Formula; Space group; System; Functional; Remark; Result; expt.
ilmenite-type ZnSnO3 (0001) surface; R-3; 4.7 Å film; PET-OMAD-S (machine-learned potential); -; surface energy 0.45 J/m^2; -
Cd2AsCl; P3m1; (11-20) surface, 6.6 Å film; DFT (PBEsol); -; surface energy 0.20 J/m^2; -
tetragonal CrB; -; -; r2SCAN meta-GGA; -; density of states within about 0.4 eV of the Fermi energy 0.585 states/eV per atom; -
KCd13; Fm-3c; Al substituting for Cd (12-fold site), 1 in 26; PET-OMat-S (machine-learned potential); -; substitution energy 0.17 eV; -
platinum telluride (PtTe); R-3m; (11-20) face, 7.9 Å film; DFT (PBEsol); -; surface energy 0.96 J/m^2; -
indium antimonide (InSb); Pmmn; (010) face, 9.1 Å film; optB86b-vdW; -; E_vac − EF 4.64 eV; InSb (zinc blende, F-43m): work function 4.77 eV
niobium sulfide (NbS2); -; neutral vacant Nb site in a sheet, 36-atom cell, S-rich; DFT-LDA; doubtful; defect formation energy 1.44 eV; -
indium gallium aluminum phosphide (InGaAl2P4); Cm; -; PBE+D3(BJ); doubtful: it includes the strain energy of another functional's geometry; E_form -0.42 eV atom⁻¹; -
Nb-Mo-W compound Nb2Mo3W; P3m1; -; DFT-LDA; -; average volume per atom 15.8 A^3/atom; -
palladium nickel germanide (PdNiGe2); Pmn21; -; MACE-MPA-0 (machine-learned potential); -; "GH 44.25 GPa; E_VRH 118.1 GPa; Hill-averaged Poisson ratio 0.335; longitudinal sound velocity vl (polycrystalline) 4.579 km/s; S-wave velocity of the polycrystalline material 2.281 km/s; ΘD (elastic) 307.9 K"; -
α-HGaO2; Pnma; -; HSE06@PBE; -; calculated smallest valence-to-conduction band gap at the same k-point 5.381 eV; HGaO2 (α, Pnma): optical gap 5.27 eV (direct allowed transition, sol-gel dip-coated film on quartz, UV-VIS absorption)
VCr3O4Cl4; -; sheet; SevenNet-0 (machine-learned potential); -; "mean 2D Young's modulus 71.35 N/m; mixing energy relative to isostructural CrOCl and VOCl sheets 21.59 meV/atom"; -
SnSi3C4; P-43m; neutral vacant Si site, 32-atom cell; DFT (PBEsol); -; "mean radial displacement of the defect's first coordination shell (positive outward) 0.201 Å; max. displacement of host atoms 0.261 Å"; -
lanthanum iodide (LaI2); I4/mmm; sheet, 1 layer; r2SCAN+rVV10; -; E_vac − EF 3.90 eV; -
SiSSe; P3m1; Ga-on-Si substitution, 1 in 9; PBE+D3(BJ); -; "cell parameter a 3.369 Å; unit-cell parameter c 5.943 Å; mean dopant-site bond length (CN = 6) 2.494 Å; atomic volume change ΔΩ/Ω0 1.043 %"; -
W2S3Se; P3m1; neutral antisite Se on the W sublattice (next to 6 S), 24-atom cell; HSE06 hybrid DFT; -; calculated energy separation between the highest filled and lowest empty states 0.649 eV; -